Simulation summary

HSE06 run on tetragonal SrLaCo₂N₂ [P4̄m2, no. 115] (remark: doubtful: a missing or small moment may come from starting with too little spin, or none) finished: formation energy = -0.41 eV/atom